DFT results

formula & case & method & remark & energy required to desorb the gaseous product [eV] \\
\hline
a-SiO$_{2}$ (4.1 OH/nm²) & reaction O-H* + Mn(EtCp)2 → O-Mn(EtCp)* + EtCpH (Mn(EtCp)2 = bis(ethylcyclopentadienyl)manganese), surface cell area 1.45 nm² & optB88-vdW//r²SCAN+rVV10 & not checked against measurements; one patch of a glass that a learned potential made; the slab has a lower form & 1.55 \\